DFT results

* Ca2GaNbO6 [I4/m]: MACE-MPA-0 (machine-learned potential) (remark: without LO-TO splitting) top zone-centre optical mode 788 cm^-1